First-principles data

a Si dangling bond (backed by two Si and one O) near the interface of HfO2 on Si(001), 0.6 Å into the Si from interface 2, the lower (001) face of Si against HfO2, total charge 0, reaction: among the atoms of Si-F + H2O, a step that breaks Si-F, Hf-O, O-Hf, Hf-O and O-H and forms Si-O, O-Hf, O-H, Hf-F and Hf-O | r2SCAN+rVV10 (remark: one path at one site in one model; an end point may not be fully relaxed; the products have a lower arrangement; not checked against measurements) | final-state energy minus the summed energies of the separate neutral passivated site and gas-phase H₂O molecule: 0.11 eV
SiO2 on Si(001), Si dangling bond (backed by three Si, a centre of the Pb family) near the interface, 0.9 Å into the Si from interface 1, total charge 0, reaction: Si-F + H2O → Si-OH + HF | r2SCAN+rVV10 (remark: one path at one site in one model; the products have a lower arrangement; not checked against measurements) | final-state energy minus the summed energies of the separate neutral passivated site and gas-phase H₂O molecule: 0.05 eV
As_2O≡Ga• defect near the interface of Al₂O₃ on cation-ended In₀.₅Ga₀.₅As(001), 0.5 Å into the In0.5Ga0.5As from interface 2, the lower cation-terminated (001) face of In0.5Ga0.5As against Al2O3, total charge 0, reaction: Ga-F + H2O → Ga-OH + HF | RPBE (remark: one path at one site in one model; an end point may not be fully relaxed; the path dips below its end; not checked against measurements) | final-state energy minus the summed energies of the separate neutral passivated site and gas-phase H₂O molecule: 0.73 eV